{"formula": "Rb3AgBr2", "sg": "I4/mmm", "xc": "r2SCAN", "remark": "doubtful", "hole mass (harmonic mean over directions) [m_e]": 0.963}
{"formula": "BaO6SrZr2", "sg": "Imm2, No. 44", "xc": "PBEsol", "formation energy [eV/atom]": -3.4}
{"formula": "BaZrV2O8", "sg": "P-3m1", "xc": "PBEsol", "electron effective mass [m_e]": 1.07}
{"formula": "CoRhTaZn", "sg": "I-4m2, No. 119", "xc": "HSE06", "elastic constant C13 [GPa]": 197.2, "elastic constant C33 [GPa]": 327.9, "elastic constant C44 [GPa]": 133.6, "Poisson's ratio (Hill average)": 0.307, "longitudinal speed of sound in a polycrystal [km/s]": 5.420, "transverse speed of sound in a polycrystal [km/s]": 2.858}
{"formula": "Cd3Mg2S5", "sg": "Imm2, No. 44", "case": "(100) biaxial strain, ε = -1%", "xc": "PBEsol", "lowest optical phonon at the zone centre (negative if imaginary) [cm⁻¹]": 41.80, "mean electronic relative permittivity": 5.300, "long-wavelength refractive index (mean over directions)": 2.302}
{"formula": "HgSc2Se2Te2", "sg": "C2, No. 5", "case": "(001) biaxial strain, ε = +3%", "xc": "SevenNet-0 (machine-learned potential)", "volume [Å³/atom]": 36}
{"formula": "CuHg2S4Sb", "sg": "I-42m, No. 121", "xc": "PET-OMAD-S (machine-learned potential)", "volume [Å³/atom]": 24}
{"formula": "Ba4S2SeTe", "sg": "Pmmm, No. 47", "case": "under uniaxial strain of +1% in the [001] direction", "xc": "MACE-MPA-0 (machine-learned potential)", "energy relative to the unstrained cell [meV/atom]": 0.604, "uniaxial stress, positive in tension [GPa]": 0.518}
{"formula": "MgO4Ti2", "sg": "Fd-3m, No. 227", "case": "under uniaxial strain of +2% in the [001] direction", "xc": "GFN1-xTB (tight binding)", "remark": "without LO-TO splitting", "highest zone-center phonon [cm-1]": 549}
{"formula": "BiLaNa2S4", "sg": "P2/m, No. 10", "xc": "PBEsol", "lowest optical phonon at the zone centre (negative if imaginary) [cm⁻¹]": 54.10, "mean electronic relative permittivity": 6.680, "long-wavelength refractive index (mean over directions)": 2.584}
{"formula": "Cd2C3", "sg": "C2/m", "xc": "HSE06", "calculated smallest direct gap [eV]": 1.155}
{"formula": "FeV4W3", "sg": "Im-3m, No. 229", "case": "shear strain of +3.6% between the [110] and [001] directions", "xc": "PBEsol", "calculated band gap [eV]": 0.0}